Computed values

formula; space group; case; method; remark; isotropic ²⁹Si hyperfine parameter A_iso [MHz]; anisotropic ²⁹Si hyperfine constant b (A∥ = a + 2b) [MHz]
diamond cubic Si; Fd-3m; interstitial Y, charge +2, spin 1/2, about C3v symmetry, nucleus: Si with 4 Si at 2.35 Å, 5.99 Å from the atom with the most spin, mean of 3 alike; PBEsol on HSE06 geometries; the isotropic part lacks core polarization; -18.5; -0.72